DFT results

Ag$_2$CdP$_2$S$_6$ [No. 15], freestanding sheet, 2L
functional: HSE06+D3
ionization energy: 6.78 eV

ordered In$_{0.5}$Al$_{0.5}$As$_{0.5}$Sb$_{0.5}$ [No. 31], (110)-oriented surface, t$_{film}$ = 3.7 Å
functional: r2SCAN meta-GGA
ionization energy: 5.43 eV

ordered Sn$_{0.5}$Ge$_{0.5}$Te, freestanding sheet
functional: HSEsol
remark: doubtful
ionization energy: 4.49 eV

Pb$_4$SnS$_4$Te [No. 160], (11$\bar{2}$0)-oriented surface, t$_{film}$ = 6.3 Å
functional: WC
ionization energy: 4.57 eV

ordered Hf$_{0.5}$Ti$_{0.5}$S$_2$, freestanding sheet
functional: r2SCAN+D3(BJ)-ATM
ionization energy: 6.41 eV

beta-strontium cyanamide, (10$\bar{1}$0)-oriented surface, t$_{film}$ = 4.6 Å
functional: DFT (PBEsol)
ionization energy: 4.27 eV

SnGe$_4$Si [No. 119], (100)-oriented surface, 6.1 Å slab, dangling bonds saturated with H
functional: WC
ionization energy: 4.33 eV

Pb$_4$SnSe$_2$Te$_3$ [No. 8], (010)-oriented surface, t$_{film}$ = 4.4 Å
functional: HSE06 hybrid DFT
ionization energy: 5.08 eV

YGaI$_4$ [No. 12], freestanding sheet, 2L
functional: r2SCAN+rVV10
ionization energy: 5.42 eV

arsenic dioxide, P substituting for O (site 1 of 3) in a sheet, sublattice concentration 1/16
functional: DFT-LDA
remark: doubtful
ionization energy: 7.32 eV

Cs$_2$SnBr$_4$I$_2$ [No. 139], (100)-oriented surface, t$_{film}$ = 7.9 Å
functional: AM05
ionization energy: 6.15 eV

ordered Hg$_{0.5}$Zn$_{0.5}$Se$_{0.5}$Te$_{0.5}$ [No. 156], (11$\bar{2}$0)-oriented surface, t$_{film}$ = 6.4 Å
functional: HSE06 hybrid DFT
ionization energy: 5.88 eV

HfPt2S6 [R-3], sheet, 2 layers
functional: optB88-vdW
ionization energy: 6.30 eV

ordered Mg$_{0.25}$Zn$_{0.75}$Se$_{0.75}$Te$_{0.25}$ [No. 160], (11$\bar{2}$0)-oriented surface, t$_{film}$ = 8.2 Å
functional: HSE06 hybrid DFT
ionization energy: 6.17 eV

Cs$_2$CaCdI$_6$, slab cut parallel to the (10$\bar{1}$0) plane, thickness of about 7 Å, with substitution of the outermost I by Br
functional: rev-vdW-DF2
ionization energy: 5.51 eV

CsScS2 [R3m], (11-20) surface, 17.2 Å film
functional: HISS
ionization energy: 4.58 eV